Simulation summary

| Compound | Space group | Functional | Remark | Compression modulus [GPa] |
|---|---|---|---|---|
| Zn2TeSe | Cm | HSE06 hybrid DFT | - | 36 |
| Pt3Se8 | R-3 | DFT (PBEsol) | - | 14 |
| Hf2InGa | Amm2 | PET-OMat-S (machine-learned potential) | - | 104 |
| Nb4Mo3Pt | Pmmm | HSE06 hybrid DFT | - | 239 |
| SnSc4S7 | P-3m1 | rVV10 | - | 42 |
| Ti3Al2 | R-3m | EAM (force field) | - | 85 |
| Y4SiGe3O14 | Pm | DFT (PBEsol) | - | 101 |
| Co2PdPtNi8 | C2/m | DFT (PBEsol) | doubtful: it relaxed to a cell whose proportions differ from the given one's by over 8% | 230 |
| Zn4S2SeTe | P-4m2 | DFT (PBEsol) | - | 66 |
| Ta4Mo | R-3m | HSE06 hybrid DFT | - | 218 |
| CoAs2 (cobalt diarsenide) | P21/c | DFT (PBEsol) | - | 150 |
| TiMo2Mn | F-43m | MACE-MPA-0 (machine-learned potential) | - | 211 |
| HfMoGa | I4mm | PET-OMat-S (machine-learned potential) | - | 154 |
| KLaPbF6 | P3 | SevenNet-0 (machine-learned potential) | - | 46 |
| Zr3FeRh2 | P4/mmm | DFT (PBEsol) | - | 169 |
| Ru7Ir | Cmm2 | DFT (PBEsol) | - | 355 |
| MgSn4Se5 | C2/m | DFT (PBEsol) | - | 55 |
| ZrTiAg | P4/mmm | SevenNet-l3i5 (machine-learned potential) | - | 111 |
| Mg3ZnSi4As8 | P1 | PET-MAD-S 1.6 (machine-learned potential) | - | 62 |
| SrAuSi | P63/mmc | DFT (PBEsol) | - | 69 |
| TaWPd2 | P4mm | PET-MAD-S 1.6 (machine-learned potential) | doubtful: the cell is unstable against strain in DFT | 213 |
| HfVSn | I4/mmm | PET-MAD-S 1.6 (machine-learned potential) | - | 119 |
| LiTaNb2O8 | Cm | SevenNet-0 (machine-learned potential) | - | 101 |
| Hf4Te3Se | I4mm | rVV10 | - | 48 |